DFT results

zinc-blende ZnTe, phosphorus dopant on a tellurium site paired with a hydrogen interstitial defect (P(Te)–H(i)), charge 0, C3v symmetry, local vibrational mode: the highest of 7 found about its light atoms, mainly a stretch of P-H by DFT (r2SCAN) (remark: the defect has a further local mode, which wasn't calculated) -> fraction of the mode's kinetic energy localized on the defect's H atom 0.97, fraction of the mode's kinetic energy localized on the defect's P atom 0.03, tilt of the defect H atom's oscillation direction away from ⟨111⟩ 0 °